compound	case	method	distance between the Zr and N atoms whose bond is broken in the reaction [Å]	Mayer bond order for the zirconium–nitrogen bond that undergoes cleavage in the reaction	distance between the Si and Cl atoms whose bond is broken in the reaction [Å]	Mayer bond order for the silicon–chlorine bond that undergoes cleavage in the reaction	d(Zr–Cl) for the bond formed by the reaction [Å]	Mayer bond order for the zirconium–chlorine bond established in the course of the reaction
product complex of the gas-phase ligand exchange Zr(N(CH3)2)4 + SiH2Cl2 → Zr(N(CH3)2)3Cl + SiH2ClN(CH3)2	spin multiplicity 1	ωB97X-D3(BJ)	2.43	0.33	4.13	0.00	2.40	1.05